Calculated properties

Compound  System  Functional  Remark  O K-edge onset energy (σ = 0.25 Mb) [eV]  Center of gravity of the O K-edge absorption from 528 to 548 eV [eV]  1st peak energy in O K-XANES (of 4 peaks) [eV]  O K-edge XAS peak position (peak 2 of 4) [eV]  E_peak (O K-edge absorption, peak 3 of 4) [eV]  4th peak energy in O K-XANES (of 4 peaks) [eV]
amorphous phase of InGaZnO₄ (3 K/ps quench)  O atom (neighbours Ga at 1.81 Å (which has 4 O), Ga at 1.89 Å (4 O), In at 2.15 Å (6 O)), defect-free, quenched sample 5, 1 eV broadening, energy scale calibrated to ZnO's measured peak  LAK with a full core hole on r²SCAN geometries  such values missed their lab check; a learned potential made the glass  532.58  538.60  534.4  536.3  538.6  544.6